Q: What does DFT-r2SCAN give for ReWMo$_{3}$S$_{9}$Te (space group Cm, monoclinic) (remark: doubtful: it includes the strain energy of another functional's geometry)?
A: The energy relative to the composition-weighted average of Mo$_{4}$ReS$_{9}$Te and W$_{4}$ReS$_{9}$Te in their Cm forms is -4.100 meV/atom.